Simulation summary

BaPd2Al5 intermetallic (Immm) | r²SCAN | cell parameter a: 4.208 Å | lattice constant b: 7.347 Å | c: 10.27 Å
InBPAs (Pmm2) | r²SCAN | cell parameter a: 3.627 Å | lattice constant b: 3.705 Å | c: 5.669 Å
wurtzite zinc sulfide, Ti incorporated on the Zn sublattice (TiZn), 1 out of 18 | HSE | cell parameter a: 3.850 Å | c: 6.296 Å | average distance from the impurity site to the 4 nearest atoms: 2.460 Å | change in average atomic volume: 1.101 %
Li2HgBr4 (lithium mercury bromide) (I-42m) | r²SCAN | cell parameter a: 5.921 Å | c: 11.68 Å